Simulation summary

At the r2SCAN ΔSCF on r2SCAN+rVV10 geometries level, a surface Si atom (bonded to 3 Co and 3 Si, and to Sn of the adsorbate; 0.1 Å below the adsorbate-free surface's top heavy atom) beside intact adsorbed SnCl4 on adsorbate-free CoSi2(111) cut to expose an intact Si-Co-Si sandwich layer (adsorbed at an areal density of 0.91/nm²) (remark: its lab check passed, but had no case like this; partly dissociated, with a bond stretched by over 18%; at best metastable, as a reacted form is lower) shows a core-level Si 2p3/2 binding energy (from the Fermi level, calibrated to one measured line) of 99.15 eV, a core-level Si 2p3/2 binding-energy shift (relative to the substrate's own line) of -0.24 eV, an initial-state part of the Si 2p3/2 shift (relative to the substrate's own line) of -0.13 eV and a final-state (screening) part of the Si 2p3/2 shift (relative to the substrate's own line) of -0.11 eV.

At the PBEsol ΔSCF on r2SCAN+rVV10 geometries level, a Si atom (bonded to 4 Cl, and to N of the surface) of intact adsorbed SiCl4 on Si(100)-(2×1):H,NH2 with one of each on every dimer and all NH2 along the same edge of the row (adsorbed at an areal density of 0.85/nm²) (remark: its lab check passed, but had no case like this; less sure, as electrons probably drifted into a level that the hole pulls down) shows a core-level Si 2p3/2 binding energy (from the vacuum level of the adsorbate-free surface, calibrated to one measured line) of 107.27 eV and a core-level Si 2p3/2 binding-energy shift (relative to the substrate's own line) of 3.89 eV.